compound	space group	system	method	remark	valence band maximum below the vacuum level [eV]
trigonal Al1 Ge1 O3 (11-20)	No. 162	t_film = 9.7 Å	PBEsol	-	7.5
cubic Ba1 K1 Sb1 (110)	No. 216	t_film = 11.5 Å	HSE06	-	3.3
Ba2CaAg2S4	C2/m	(010) surface, 6.1 Å film	HSE12	-	3.7
hexagonal N2 Nb1 Sc1 (11-20)	No. 194	t_film = 7.6 Å	HISS	doubtful: the k-points may have missed a band edge, or a crossing of bands	3.4
trigonal O6 Pb1 Ra1 Te1 (11-20)	No. 149	t_film = 8.3 Å	HSE06	-	7.9
monoclinic In6 P1 Sb5 (100)	No. 5	t_film = 20.4 Å	PBEsol	-	4.6
Al3 As1 Ga1 P3	-	(11-20) slab, roughly 10 angstroms thick, using the ordered phase's crystallographic axes, outermost arsenic atoms replaced by nitrogen	LDA	-	5.7
BiGaO3	Pnma	(001) surface, 10.8 Å film	HSE06	doubtful: the cells may differ in a second way, such as a distortion that only some of them made, so their differences needn't come from the stated change	5.5